(110) ZnSe surface, t_film = 14.2 Å
functional: PBE
computed direct band gap: 1.580 eV
experiment: bulk ZnSe (F-43m): band gap 2.6 eV (0 K)